r2SCAN gives Ni2HfSb [P63/mmc] a stiffness coefficient c11 of 274 GPa, a stiffness coefficient c12 of 152 GPa, a stiffness coefficient c13 of 110 GPa, a stiffness coefficient c33 of 214 GPa and a stiffness coefficient c44 of 78.9 GPa.

r2SCAN predicts that Co4B3 [C2/c, monoclinic] has a stiffness coefficient c44 of 97.6 GPa, a stiffness coefficient c55 of 130 GPa, a stiffness coefficient c66 of 125 GPa, a stiffness coefficient c15 of 34.9 GPa, a stiffness coefficient c25 of -38.6 GPa and a stiffness coefficient c35 of -9.6 GPa.

r2SCAN predicts that Ca2LaPt3 [Cmmm] has a stiffness coefficient c11 of 120 GPa, a stiffness coefficient c12 of 64.4 GPa, a stiffness coefficient c13 of 56.4 GPa, a stiffness coefficient c22 of 121 GPa, a stiffness coefficient c23 of 57.9 GPa and a stiffness coefficient c33 of 120 GPa.

r2SCAN predicts that TaNb3 [Fm-3m, cubic] has a stiffness coefficient c11 of 261 GPa, a stiffness coefficient c12 of 143 GPa and a stiffness coefficient c44 of 29.8 GPa.